{"formula": "B4Mn4Ti3V", "sg": "Amm2", "xc": "PBEsol", "atomic volume [Å³ per atom]": 9.9}